First-principles data

r²SCAN+rVV10 gives the reaction O-H* + (O)2WF4* → (O)3WF3* + HF (later ligand exchange; following O-H* + WF6 → O-WF5* + HF and then O-H* + O-WF5* → (O)2WF4* + HF; the grafted W is bonded to two O of the surface) on OH-terminated amorphous SiO2 (4.1 OH/nm²) (lateral cell area of 1.45 nm²) (remark: one patch of a glass that a learned potential made) a Bader charge of the reacting O atom at the transition state of -1.46 e, a Bader charge of the reacting H atom at the transition state of 0.75 e, a Bader charge of the reacting W atom at the transition state of 3.34 e and a Bader charge of the reacting F atom at the transition state of -0.74 e.